Calculated properties

Si3Ge (P-4m2) with Bi on 2.08% of the Ge sites (2.5×10²⁰ cm⁻³), ordered alloy, periodic array of neutral dopants, at the undoped r2SCAN lattice, no spin-orbit coupling / LAK on r²SCAN geometries (remark: not checked against measurements; the sampled k-points may miss some valleys) / height of the Fermi level above the conduction band bottom in the undoped crystal with the same free-electron density and a uniform neutralising background 0.225 eV
Si₃Ge (space group P-4m2) with 4.17% of the Si atoms replaced by Te (1.5×10²¹ cm⁻³), ordered alloy, periodic array of neutral dopants, site beside 2 Si and 2 Ge, at the undoped r2SCAN lattice, site symmetry mm2, no spin-orbit coupling / LAK on r²SCAN geometries (remark: not checked against measurements; another form is close in energy, and other methods may prefer it; the sampled k-points may miss some valleys) / height of the Fermi level above the conduction band bottom in the undoped crystal with the same free-electron density and a uniform neutralising background 0.664 eV